Calculated properties

Q: What does r²SCAN+rVV10 give for monoclinic Cs₂Au₂ThSe₄ [C2/m]?
A: The conduction-band effective mass is 0.62 mₑ.

Q: What does r²SCAN+rVV10 give for monoclinic C₁₂H₁₂O₆P₂Pb [C2/c]?
A: The K_0 is 19 GPa.

Q: What does r²SCAN+rVV10 give for monoclinic AgReCl₆ [C2/m]?
A: The minimum rhenium–chlorine bond distance d_min is 2.29 Å and the minimum silver–chlorine bond distance d_min is 2.68 Å.

Task: estimate the r2SCAN meta-GGA result for monoclinic La₃Ga₂Ge₂ [C2/m].
Answer: minimum gallium–germanium bond distance d_min 2.47 Å, minimum lanthanum–germanium bond distance d_min 3.12 Å and minimum lanthanum–gallium bond distance d_min 3.21 Å

Q: What does r2SCAN meta-GGA give for orthorhombic SrCuPuS₃ [Cmcm] (remark: elastically unstable)?
A: The crystal density is 6.01 g/cm^3.

Q: What does r²SCAN+rVV10 give for triclinic C₆H₇BrClN [P1̄]?
A: The E_f is -0.18 eV atom⁻¹.

Q: What does r²SCAN+rVV10 give for the 121Sb Mössbauer spectrum of Ba2CaPd4Sb3 [P-4m2]?
A: The mean IS (vs. InSb) is 1.40 mm/s.

Q: What does r2SCAN meta-GGA give for orthorhombic SrCaMg [Pnma]?
A: The average Bader volume per Sr atom is 29.4 Å3, the average Bader volume per Ca atom is 29.6 Å3 and the average Bader volume per Mg atom is 59.1 Å3.

Task: estimate the r2SCAN meta-GGA result for rhombohedral Li₂PtP [R3m].
Answer: minimum platinum–phosphorus bond distance d_min 2.32 Å, minimum lithium–phosphorus bond distance d_min 2.69 Å and minimum lithium–platinum bond distance d_min 2.70 Å

Task: estimate the r2SCAN meta-GGA result for trigonal CaVTeO₆ [P3̄1c].
Answer: average Bader volume per Ca atom 12.5 Å3, average Bader volume per V atom 6.9 Å3, average Bader volume per Te atom 8.6 Å3 and average Bader volume per O atom 14.4 Å3

Task: estimate the r2SCAN meta-GGA result for tetragonal Ni₄Si [I4/m].
Answer: 16 component of the elastic stiffness tensor in Voigt notation -54.2 GPa

Q: What does r²SCAN+rVV10 give for BaP [Pbca]?
A: The P–P nearest-neighbor distance is 2.23 Å and the minimum barium–phosphorus bond distance d_min is 3.24 Å.

Task: estimate the r²SCAN+rVV10 result for orthorhombic C₇H₈N₂O₃ [Pnma].
Answer: energy spacing of the two uppermost valence bands 0.00 eV

Q: What does r²SCAN+rVV10 give for triclinic Dy₆NiCl₁₀ [P1̄]?
A: The E_f is -2.23 eV atom⁻¹.

Task: estimate the r2SCAN meta-GGA result for tetragonal Pd₂Pt₃Ag [P4/mmm].
Answer: interband ε_2 at 0.5 eV 133, interband ε_2 at 0.75 eV 72, interband ε_2 at 1 eV 48, interband ε_2 at 1.25 eV 37, interband ε_2 at 1.5 eV 30 and interband ε_2 at 2 eV 20

Q: What does r2SCAN meta-GGA give for orthorhombic CaPdAs₂ [Cmcm]?
A: The mean Bader effective charge Q_B of Ca is 1.44 e, the mean Bader effective charge Q_B of Pd is -0.36 e and the mean Bader effective charge Q_B of As is -0.54 e.